Simulation summary

- gaseous Co(dmamp)3, dmamp: 1-dimethylamino-2-methyl-2-propoxo: PBE0-D3(BJ) (remark: a ground state's spin is unsure) E(triplet) − E(quintet) 24.7 kJ/mol, energy of the broken-symmetry singlet relative to the quintet 72.9 kJ/mol
- gaseous Fe(dmae)2, dmae: 2-dimethylaminoethoxo: ωB97M(2)//PBE0-D3(BJ) (remark: a ground state's spin is unsure) E(triplet) − E(quintet) -18.4 kJ/mol, energy of the broken-symmetry singlet relative to the quintet 26.6 kJ/mol